DFT results

| Formula | Symmetry | Functional | Density of states at the Fermi level [per eV per atom] |
|---|---|---|---|
| Zr2InGa2 | P4/mbm | DFT (r2SCAN) | 0.33 |
| LaPd2In4 | Pnma | DFT (r2SCAN) | 0.37 |
| TiMoB2 | Pmc21 | DFT (r2SCAN) | 0.16 |
| Sr3GaAlSi2 | Imm2 | DFT (r2SCAN) | 0.27 |
| Mn2Rh5SnB2 | P4/mbm | DFT (r2SCAN) | 0.19 |
| Ba3Pt2Zn | Pnma | DFT (r2SCAN) | 0.47 |
| Tl5SbSe6 | C2/m | r²SCAN+rVV10 | 0.18 |
| SrAuAs | P6_3/mmc | DFT (r2SCAN) | 0.033 |